a-InGaZnO$_{4}$ obtained at a quenching rate of 270 K ps⁻¹, Ga atom (bonded to 4 O; 3.45 Å from the defect) at interstitial H (charge -1; as a hydroxyl; nearest metals Zn at 2.4 Å, Zn at 2.4 Å, In at 2.5 Å, Ga at 2.6 Å and In at 2.6 Å); r2SCAN (remark: such values missed their lab check; a learned potential made the glass; metals trap two of the electrons, and in HSE06 such forms are almost never as stable as charge +1); C_Q(⁷¹Ga) 13.0 MHz; asymmetry η$_{Q}$ of the quadrupole coupling tensor 0.56